First-principles data

Crystal & Symmetry & Case & Method & Remark & Electron effective mass [mₑ] \\
\hline
rhombohedral S3Se2Zn5 & R3m & -0.75% uniaxial deformation along [0001] & vdW-DF2 & - & 0.12 \\
rhombohedral Hg5MgS6 & R32 & - & r2SCAN+D3(BJ) & - & 0.07 \\
C10F22 & P-1 & - & DFT (LDA) & - & 2.66 \\
Mg3SnSi2O8 & C2/m & - & PBEsol+U & - & 2.19 \\
Y2MnS4 & Fd-3m & - & mBEEF & - & 0.32 \\
trigonal Al2CdGeO5 & P3m1 & - & r2SCAN+rVV10 & doubtful & 0.43 \\
tetragonal Bi2Ca4O & I4/mmm & +4.5% equibiaxial strain in (100), other strain components zero & DFT (r2SCAN) & - & 0.26 \\
rhombohedral KNbO3 & R3m & -1.5% biaxial strain in the (11-20) plane & hybrid DFT (HSE06) & - & 0.57 \\